{"formula": "C diffusion along the coincidence interface of Rh(111) with two sheets of graphene", "case": "commensurate 13:16 surface cells, θ = 13.9°, ε(graphene) = -1.6%, -1.6%", "xc": "RPBE+D4", "remark": "the same calculation in r2SCAN missed its lab check; an idealized interface; its electronic state is unsure; its dispersion energy is unsure", "E_m(C_i) along [-101] [eV]": 0.84, "E_m(C_i) along [1-21] [eV]": 0.84}
{"formula": "grain boundary diffusion of C in bcc W along the Σ5(310)[001] symmetric tilt boundary", "xc": "DFT-PBEsol", "remark": "the same calculation in r2SCAN missed its lab check", "E_m(C_i) along [001] [eV]": 2.00, "E_m(C_i) along [1-30] [eV]": 2.00}